DFT results

dissociative electron attachment to gas-phase SiF(SH) producing SiF⁻ and SH / r2SCAN-D4//ωB97X-D3(BJ) (remark: not checked against measurements) / thermodynamic threshold energy at 0 K: 2.70 eV
electron-impact dissociative attachment of BClBr gas forming BCl and Br⁻ / B2GP-PLYP-D3(BJ)//ωB97X-D3(BJ) (remark: not checked against measurements) / thermodynamic threshold energy at 0 K: -0.48 eV
gas-phase ion-pair formation e⁻ + MoCpMe(CO)3 → MoCp(CO)3⁺ + CH3⁻ + e⁻ / r2SCAN-D4//ωB97X-D3(BJ) (remark: not checked against measurements) / thermodynamic threshold energy at 0 K: 9.33 eV
gas-phase dissociative ionization e⁻ + GaMe(OSiH3) → Ga(OSiH3) + CH3⁺ + 2 e⁻ / ωB97M-V//ωB97X-D3(BJ) (remark: not checked against measurements) / thermodynamic threshold energy at 0 K: 10.47 eV
the gas-phase dissociative ionization e⁻ + Zr(tBu)Cl3 → Zr(tBu)Cl2 + Cl⁺ + 2 e⁻ / r2SCAN-D4//ωB97X-D3(BJ) (remark: not checked against measurements) / thermodynamic threshold energy at 0 K: 18.09 eV
gas-phase dissociative electron attachment e⁻ + LaCl2(NHMe) → LaCl(NHMe) + Cl⁻ / r2SCAN-D4//ωB97X-D3(BJ) (remark: not checked against measurements) / thermodynamic threshold energy at 0 K: 1.80 eV
GeFBr2⁺ formation from gas-phase GeFBr3 (e⁻ + GeFBr3 → GeFBr2⁺ + Br + 2e⁻) / PBE0-D3(BJ)//ωB97X-D3(BJ) (remark: not checked against measurements) / thermodynamic threshold energy at 0 K: 11.71 eV
electron-impact dissociative attachment of YCl3(C2H4) gas forming YCl2(C2H4) and Cl⁻ / B2GP-PLYP-D3(BJ)//ωB97X-D3(BJ) (remark: not checked against measurements) / thermodynamic threshold energy at 0 K: 1.36 eV